Computed values

With DFT-r2SCAN, we obtain for Ca$_{2}$Cu$_{12}$Al$_{5}$ in No. 166 an energy of formation of -0.20 eV/atom.
With r²SCAN+U, we obtain for Li$_{2}$NiUO$_{4}$ in No. 44 an energy of formation of -2.37 eV/atom.
With DFT-r2SCAN, we obtain for TiZnCu$_{2}$Te$_{4}$ in Pmn2$_{1}$, No. 31 a static permittivity of 15.9.
With r²SCAN, of the electrons alone, at long wavelengths, we obtain for zircon-type NbBO$_{4}$ a refractive index of 2.338 and a birefringence of 0.013.
Calculations on BiSbO$_{3}$ in No. 76 with DFT-r2SCAN yield a volume of 16.1 Å³/atom.
Calculations on Pt$_{2}$PbBi in No. 187 with DFT-r2SCAN yield a volume of 22.7 Å³/atom.
Calculations on Na$_{2}$MgSiO$_{4}$ in No. 7 with DFT-HSE06 yield a calculated band gap of 5.64 eV.
Calculations on TlSmO$_{2}$ in No. 166 with r²SCAN+rVV10 yield a volume of 17.7 Å³/atom.
With DFT-r2SCAN, we obtain for M-YNbO$_{4}$ a highest vibration at Γ, without the longitudinal shift of 811 cm⁻¹, a strongest Raman line between 120 and 400 cm⁻¹ of 325 cm⁻¹, a scattering efficiency of the strongest Raman line between 120 and 400 cm⁻¹ of 264.3 10⁻⁹ per cm and steradian, a scattering efficiency of all the Raman lines between 120 and 400 cm⁻¹, longitudinal ones aside of 749.5 10⁻⁹ per cm and steradian and a share of the strongest Raman line between 120 and 400 cm⁻¹ in the spectrum's area of 21 %. In the lab, YNbO4 (C2/c) shows a highest zone-centre phonon of 832 cm⁻¹ (M fergusonite (monoclinic), Raman-active modes only, Raman spectroscopy).
Calculations on GaHfF$_{7}$ in No. 12 with DFT-r2SCAN yield a density of 5.96 g/cm³ and a cohesive energy of 5.23 eV/atom.
Calculations on CaPb in Pm-3m with DFT-r2SCAN yield a net moment of 0.00 μB/atom.
With vdW-DF3-opt2, we obtain for MgInCl$_{3}$ in No. 148 an energy of formation of -1.61 eV/atom.
With DFT-HSE06, we obtain for Zn4SBr6 in F-43m a calculated least direct gap of 4.26 eV.
Calculations on half-Heusler ScPtSb with r²SCAN+rVV10 yield a hole mass in the heaviest direction of 0.35 mₑ, a holes' distance to the next band at their edge of 0.00 eV, an electrons' least distance to the next band, among the states near their edge of 0.79 eV, a holes' least distance to the next band, among the states near their edge of 0.00 eV and a mean mass of the heavier carrier of 1.06 mₑ.
With a calculation of effective masses (r²SCAN on HSE06's structure, without spin-orbit coupling), we obtain for In$_{4}$GeSiS$_{4}$ in No. 11 a hole mass in the lightest direction of 0.17 mₑ, a hole mass in the heaviest direction of 19.16 mₑ, a holes' distance to the next band at their edge of 0.07 eV, an electrons' least distance to the next band, among the states near their edge of 0.25 eV, a holes' least distance to the next band, among the states near their edge of 0.00 eV and a distance from the electrons' edge to the other spin's of 0.00 eV.
Calculations on Ca$_{3}$YS$_{4}$ in No. 139 with DFT-PBEsol yield a volume of 21.6 Å³/atom.
With DFT-HSE06, we obtain for SiSeS in No. 65 an energy of formation of -0.64 eV/atom.
With Boltzmann equation in PET-MAD, on a structure that the potential relaxed and DFT didn't, we obtain for BaHfAlP$_{3}$ in No. 63 (temperature: 300) a mean lattice thermal conductivity at 300 K by the Boltzmann equation in a learned potential of 2.73 W/(m K), a lattice thermal conductivity in its best direction at 300 K by the Boltzmann equation in a learned potential of 4.27 W/(m K), a lattice thermal conductivity in its worst direction at 300 K by the Boltzmann equation in a learned potential of 1.41 W/(m K), a ratio of the best direction's lattice thermal conductivity to the worst's at 300 K by the Boltzmann equation in a learned potential of 3.02, a mean lattice thermal conductivity with one isotope of each element at 300 K by the Boltzmann equation in a learned potential of 2.74 W/(m K) and a mean width of the phonons, as a share of their frequency, at 300 K by the Boltzmann equation in a learned potential of 2.2 %.
Calculations on RbKGe$_{2}$Cl$_{6}$ in No. 11 with r²SCAN+rVV10 yield a volume of 28.6 Å³/atom.
Calculations on Zr$_{2}$NbCN$_{2}$ in No. 139 with PBEsol with the coupling to phonons yield a Sommerfeld coefficient γ of 6.76 mJ/(mol K²).
With r²SCAN+rVV10, we obtain for PbSnTe$_{2}$ in No. 166 a lowest optical vibration of 15 cm⁻¹ and a highest vibration at Γ, with the longitudinal shift of 126 cm⁻¹.
Calculations on Ca$_{2}$CuNSe in No. 123 (temperature: 300) with Boltzmann equation in PET-MAD, on a structure that the potential relaxed and DFT didn't yield a share of the lattice thermal conductivity that is tunnelling between modes at 300 K by the Boltzmann equation in a learned potential of 2 %, a share of the heat-carrying phonons' scattering that is by four-phonon collisions at 300 K by the Boltzmann equation in a learned potential of 16 % and a free path beyond which half of the heat is carried at 300 K by the Boltzmann equation in a learned potential of 11.6 nm.
Calculations on CaIn$_{2}$Sn$_{2}$ in No. 65 with DFT-r2SCAN yield a volume of 26.4 Å³/atom.
With DFT-r2SCAN, we obtain for CuAlP4 in P43 an energy of formation of -0.34 eV/atom.